Computed values

We ran the study of a defect (r2SCAN, against HSE06's band edges) on an interstitial hydrogen atom (Hᵢ) in HfMgN₂ in I4₁/amd and found that its mid-gap defect formation energy in the most favourable chemical-potential limit is 0.93 eV.